Calculated properties

Crystal; Space group; System; Theory; Remark; Effective mass of electrons [m_0]
Ge6H16O4P2; P-1, No. 2; -; rVV10; -; 0.57
C10H10F4N2Pt; C2/m, No. 12; -; rVV10; -; 1.74
Ba3CaCo2O8; P-3m1, No. 164; -; PBEsol; "not the ground state; doubtful: the gap is so narrow that the bands may be inverted"; 2.19
C10H14O4Pt; P-1, No. 2; -; LDA; doubtful; 2.48
A-type Y2O3; P-3m1; -3.6% uniaxial strain along [1-100], other dimensions held; TM; -; 0.80
tetragonal strontium stannate; -; +1.5% equibiaxial strain in (001); r2SCAN; -; 0.29
Ba2MnP2O8; C2/m, No. 12; -1.6% equibiaxial strain in (001); HISS; -; 0.83
carbon diselenide; Pnma, No. 62; -; HSE06+D3(BJ); -; 1.19
Al6P2AsSb3; P3m1; -; TASK; doubtful; 0.38
Ga8P7Sb; I-42m, No. 121; +0.8% equibiaxial strain in (001); PBEsol; -; 0.14
Sr3ZrTi2O9; Cmmm, No. 65; under 6 GPa pressure; PBEsol; -; 0.58
TiGeSe4O12; P-1, No. 2; -; LAK; doubtful; 3.38